Simulation summary

| formula | symmetry | measured | theory | result |
|---|---|---|---|---|
| CaBiF<sub>7</sub> | Pmmn | - | DFT-r2SCAN | crystallographic density D<sub>x</sub> 4.38 g/cm^3; energy relative to the most stable decomposition products -47 meV atom⁻¹; cohesive energy 3.92 eV/atom |
| Sc<sub>4</sub>SnS<sub>3</sub> | P-6m2 | - | DFT-PBE | crystallographic density D<sub>x</sub> 4.23 g/cm^3; energy relative to the most stable decomposition products -7 meV atom⁻¹; cohesive energy 5.20 eV/atom; total DOS at the Fermi energy 0.48 per eV per atom |
| Zr2NCl | P-3m1 | - | r2SCAN+rVV10 | crystallographic density D<sub>x</sub> 5.60 g/cm^3; energy relative to the most stable decomposition products 18 meV atom⁻¹; cohesive energy 6.31 eV/atom; total DOS at the Fermi energy 0.45 per eV per atom |
| WCl<sub>4</sub> | P2<sub>1</sub>/c | WCl4 (C2/m): cohesive energy 3.76 eV per atom (heats of formation); WCl4 (orthorhombic): density 4.624 g/cm³ | r2SCAN+rVV10 | crystallographic density D<sub>x</sub> 4.63 g/cm^3; energy relative to the most stable decomposition products 123 meV atom⁻¹; cohesive energy 3.72 eV/atom |
| hexagonal antiperovskite Ba<sub>3</sub>SbN | - | - | DFT-PBE | crystallographic density D<sub>x</sub> 5.40 g/cm^3; energy relative to the most stable decomposition products -108 meV atom⁻¹; cohesive energy 3.59 eV/atom |
| Na<sub>2</sub>Se | Pnma | Na2Se (Fm-3m): density 2.63 g/cm³ (283 K), cohesive energy 2.72 eV per atom (heats of formation) | DFT-r2SCAN | crystallographic density D<sub>x</sub> 2.90 g/cm^3; energy relative to the most stable decomposition products 31 meV atom⁻¹; cohesive energy 2.80 eV/atom |
| Li<sub>5</sub>Fe<sub>3</sub>F<sub>12</sub> | P1 | - | r2SCAN+U | crystallographic density D<sub>x</sub> 3.42 g/cm^3; energy relative to the most stable decomposition products 29 meV atom⁻¹ |
| TaIrSi | F-43m | - | r2SCAN+rVV10 | crystallographic density D<sub>x</sub> 12.95 g/cm^3; energy relative to the most stable decomposition products 78 meV atom⁻¹; cohesive energy 7.72 eV/atom |